1. Ba8Bi4OH2 (I4/mmm): MACE-MPA-0 (machine-learned potential) E_form -1.12 eV per atom
2. Al7CoTa4 (Imm2): MACE-MPA-0 (machine-learned potential) incompressibility 158 GPa
3. B4NP3 (P-43m): GFN1-xTB (tight binding) Hill-averaged shear modulus GH 159.8 GPa, polycrystalline Young's modulus (Hill) 376.9 GPa, single-crystal elastic constant C11 366.1 GPa, single-crystal elastic constant C12 110.4 GPa, single-crystal elastic constant C44 185.6 GPa, Poisson's ratio (Hill) 0.179
4. CsCuI3 (P6_3/mmc): DFT (PBEsol) N(E) within ~0.2 eV of EF 0.743 states/eV per atom
5. Mn9O16Zn3 (C2): PBE+U mean atomic volume 11.4 A^3/atom
6. Al6BaHfNi4 (P6/mmm), +1.2% (0001) biaxial strain: DFT-LDA computed bandgap energy 0.00 eV
7. As2Ga2In3Sb3 (Cm): SevenNet-l3i5 (machine-learned potential) Debye temperature from elastic constants 191.1 K
8. CoNi2PtSi4 (Pm): DFT (r2SCAN) N(E) within ~0.2 eV of EF 0.279 states/eV per atom
9. NbS4V, two-dimensional (2D) nanosheet, biaxial in-plane strain ε = +4%: optB86b-vdW (remark: doubtful) electron work function 6.16 eV
10. Ba2TiOF6 (Cc), -3% uniaxial strain along [010]: DFT (PBEsol) elastic strain energy 2.699 meV atom⁻¹, σ (uniaxial, tension positive) -1.873 GPa
11. K3S2O (P3), +1.6% biaxial strain in the (0001) plane, other dimensions held: SevenNet-l3i5 (machine-learned potential) elastic strain energy 2.615 meV atom⁻¹, mean biaxial stress (tension positive) 0.928 GPa
12. Co5Rh2Ru2Ta3 (Pmm2), (001) plane strained biaxially by +3%, remaining dimensions unchanged: r2SCAN+rVV10 N(E) within ~0.4 eV of EF 0.947 states/eV per atom